DFT results

formula & symmetry & system & method & remark & result \\
\hline
Ti6In2O & P-3m1 & started as P-3m1 & DFT (r2SCAN) & - & mean atomic volume 16.2 Å3/atom \\
Sc2S2Se & R-3m & - & DFT (r2SCAN) & doubtful: it includes the strain energy of another functional's geometry & formation energy -2.06 eV/atom \\
Heusler Ni$_2$MnSb & Fm$\bar{3}$m & - & DFT (r2SCAN) & - & B$_0$ 149 GPa \\
Ag$_2$BaSbSi & I4mm & on the lattice of BaAg2GeSi & DFT (r2SCAN) & - & density of electronic states g(E) within roughly 0.2 eV on either side of the Fermi level 0.272 states/eV per atom \\
FeV$_3$Ti$_2$ & R$\bar{3}$m & - & HSEsol & - & lowest zone-center optical phonon frequency (negative if imaginary) 161.2 cm^-1 \\
Sr2Ga2Bi & Cmmm & +1% biaxial strain in the (001) plane & DFT (r2SCAN) & - & density of electronic states g(E) within roughly 0.2 eV on either side of the Fermi level 0.508 states/eV per atom; E$_{strained}$ − E$_{unstrained}$ 1.459 meV/atom; average in-plane stress (tensile positive) 0.799 GPa \\
In$_6$AgAuNi$_4$ & P2/m & - & DFT (r2SCAN) & - & density of electronic states g(E) within roughly 0.4 eV on either side of the Fermi level 0.442 states/eV per atom \\
Ta4SnC2As & P-6m2 & - & DFT-LDA & - & computed energy band gap 0.00 eV \\